Simulation summary

[DFT (r2SCAN)] Heusler GaNbNi2: density of electronic states g(E) within roughly 0.4 eV on either side of the Fermi level = 0.610 states/eV per atom
[hybrid DFT (HSE06)] BaFeMnP2 (space group I-4m2), (1 0 0)-oriented surface, d_slab = 3.8 Å: computed electronic band gap = 0.00 eV